Simulation summary

AuC4N3 (space group Ima2, #46); GAM; mean electronic relative permittivity 3.709; long-wavelength refractive index (mean over directions) 1.926
barium metatantalate (space group C2/m, #12); r2SCAN+D3(BJ); mean electronic relative permittivity 3.668; long-wavelength refractive index (mean over directions) 1.915
Cs2Li2Cd2TeSe3 (space group C2, #5); GGA-PBEsol; mean electronic relative permittivity 5.558; long-wavelength refractive index (mean over directions) 2.357
CdPbSSe (space group P3m1, #156); AK13; mean electronic relative permittivity 5.448; long-wavelength refractive index (mean over directions) 2.334